Computed values

According to GGA-PBEsol, the band of the symmetric C-H stretch of CH3 bonded to C (one mode per cell) at the reacting site after the step O-MoCl4* + BEt3 → O-MoEtCl3* + BEt2Cl (earlier: MoCl5 binds at O-H and loses Cl as HCl) on α-cristobalite SiO2(101) with 4.9 single silanols per nm² (1.6 nm² cell) (remark: the product may have lower forms) has a mean bond distance of the stretching bonds of 1.108 Å.
According to PBEsol on r²SCAN geometries, an added B atom in a-W₆₄B₂₀N₁₆ (initially placed in the largest voids and relaxed, averaged over sites) (remark: not checked against measurements; a learned potential made the glass; the glass settled further at some sites) has an incorporation energy with respect to bulk B of -0.40 eV.
At the rev-vdW-DF2 level, an AbbA CbA HfSSe/GaSe bilayer, HfSSe on top with its S plane facing GaSe, then Hf, then Se (bottom-up stacking notation, uppercase anions, strained into a commensurate 1×1 cell) (remark: not checked against measurements) shows an energy of the valence band top measured from the vacuum level above of -5.998 eV and a conduction band edge with respect to the vacuum level above the slab of -5.203 eV.
According to RPBE//rev-vdW-DF2, Mo(PF₃)(a) → Mo(a) + PF₃(a) on the Mo₅Si₃(110) surface terminated by Si (remark: a ligand is bound by another atom than usual) has an activation barrier relative to the adsorbed reactant of 1.10 eV.
At the RPBE//rev-vdW-DF2 level, Ir(CH₃C(O)CHC(CH₂)O)(C₂H₄)₂ on Ir(100) (remark: the same calculation in rev-vdW-DF2 missed its lab check; a bond is so stretched that an adsorbate may be little more than its pieces) shows an E_form using solid Ir and CH₄, H₂O and H₂ gases as references of 10.59 eV.
According to r²SCAN+rVV10//rev-vdW-DF2, Ni(PF₃)₄* → Ni(PF₃)₃* + PF₃* on N(CH₃)₂-precovered (2.6 nm⁻²) Ni/Si-terminated NiSi(111) (lateral cell area: 1.54 nm²) (remark: the same calculation in rev-vdW-DF2 missed its lab check on clean surfaces' barriers; the clean surface was searched harder than the layer; no saddle was found on the path) has an adsorbate-induced change in the proposed pathway's maximum energy with respect to the clean surface (gas reference) of 0.45 eV.
According to r²SCAN with semicore states, an In atom (bonded to 5 O at 1.98 to 2.47 Å) in amorphous multicomponent oxide with In, Ga and Zn cations in a mole ratio of 2:3:1 (quenched, defect-free, sample ID 6) (remark: such values missed their lab check, which had only other elements; a learned potential made the glass) has an indium-115 quadrupolar coupling C_Q of -433 MHz.
At the r²SCAN+rVV10//rev-vdW-DF2 level, the reaction Mo(CH2CHCH2)Cp(CO)2* + O* → Mo(cyclo[CCHCHCHCH])(CH2CHCH2)(CO)2* + OH* on Mo(110) precovered with 4.6 O per nm² (lateral cell area: 1.75 nm²) (remark: the same calculation in rev-vdW-DF2 missed its lab check on clean surfaces' barriers; the barrier may be too high, as the path starts above the reactants' lowest state; the clean surface's cell may differ in width) shows a difference in gas-referenced transition-state energy between the covered and clean surfaces (covered − clean) of 0.96 eV.